First-principles data

| Crystal | Symmetry | Case | Functional | Remark | Result |
|---|---|---|---|---|---|
| 2H-AlN | - | C–vacancy defect pair (C_{N}–V_{Al}), charge -1, spin 1/2, about Cs symmetry, nucleus: Al with 4 N at 1.87 to 1.89 Å, 1.87 Å from the atom with the most spin, mean of 2 alike | HSE06 | this charge is never the stable one; the isotropic part lacks core polarization | a_iso(²⁷Al) -28.7 MHz; axial part b of the aluminum-27 hyperfine interaction (A∥ = A_iso + 2b) 1.30 MHz |
| hexagonal Ru | P63/mmc | (0001)[1-100] shear with a fixed superimposed hydrostatic pressure of 8 GPa, other stresses relaxed to their hydrostatic values, stress and strain in excess of the hydrostatic preload | r2SCAN | - | separation of the neighboring ruthenium atoms pulled apart most when sheared to 14% strain 2.916 Å; separation of the neighboring ruthenium atoms pulled apart most when sheared to 17.5% strain 3.092 Å |
| gas-phase dissociative electron attachment e⁻ + Ga(MeCp)Me2 → Ga(MeCp)Me + CH3⁻ | - | - | PBE0-D3(BJ)//ωB97X-D3(BJ) | not checked against measurements | thermochemical onset at 0 K 3.13 eV |
| Pd adatom on free-standing graphene with a divacancy having 4 edge C atoms substituted by N | - | landing site, 70 atoms in the sheet supercell | r2SCAN+rVV10 | - | work function of the atom-bearing side 4.20 eV |